Computed values

Formula, Symmetry, Case, Method, Mean atomic volume [Å3/atom]
VOF, P21/c, -, MACE-MPA-0 (machine-learned potential), 10.7
trigonal SnCuAg2, P3m1, at p = 10 GPa, GGA-PBEsol, 16.1
trigonal W2SeTe3, P3m1, -, optB88-vdW, 25.6
rhombohedral Al2CS, R3m, "ε_[11-20] = -1%, uniaxial", GGA-PBE, 15.8
trigonal Al3B5N8, P3m1, at p = 1 GPa, r2SCAN+D3(BJ), 9.8
orthorhombic CuRh, Cmmm, at p = 12 GPa, GGA-PBE, 12.7
In3GaN4, P63mc, -, GGA-PBE, 14.8
monoclinic In2Au3Pd2Si3, P2/m, -, PET-OMat-S (machine-learned potential), 18.4
trigonal HfSSe, P3m1, "ε_[0001] = -4.5%, uniaxial", MACE-MPA-0+D3(BJ) (machine-learned potential), 21.9
trigonal Ga4In4SSe7, P3m1, -, r2SCAN+D3(BJ), 26.6
rhombohedral WNb3HfC5, R3m, -, GGA-PBEsol, 11.1
rhombohedral SnZn5, R32, -, GGA-PBE, 18.7